Calculated properties

Calculations on orthorhombic Ag2HgGeTe2S2 (space group Fmm2, #42) with HSE06 + SOC yield a undoped conductivity over relaxation time (300 K) of 0.00032 ×10¹⁸ per Ω m s, a undoped conductivity over relaxation time (600 K) of 0.063 ×10¹⁸ per Ω m s and a undoped conductivity over relaxation time (900 K) of 0.46 ×10¹⁸ per Ω m s. With r²SCAN, we obtain for tetragonal MgAs2 (space group I4122, #98) a powder d of 0.00 pm/V and a largest d with pump and harmonic polarised alike of 0.00 pm/V. With r²SCAN, we obtain for cubic Na4Ga3Ge3O12(BH4) (space group P-43n, #218) a rms displacement along one axis at 298 K (Na) of 0.129 Å, a rms displacement along one axis at 298 K (Ga) of 0.092 Å, a rms displacement along one axis at 298 K (Ge) of 0.088 Å, a rms displacement along one axis at 298 K (H) of 0.229 Å, a rms displacement along one axis at 298 K (B) of 0.145 Å and a rms displacement along one axis at 298 K (O) of 0.115 Å. With r2SCAN + SOC, we obtain for n-type carriers in trigonal Sr3Al3NbSi2O14 (space group P321, #150) (remark: The electrons are so heavy that they may hop rather than move in bands, which the calculation assumes) a highest power factor over relaxation time (300 K) of 14 ×10¹⁰ W/(m K² s), a highest power factor over relaxation time (600 K) of 12 ×10¹⁰ W/(m K² s) and a highest power factor over relaxation time (900 K) of 9.6 ×10¹⁰ W/(m K² s).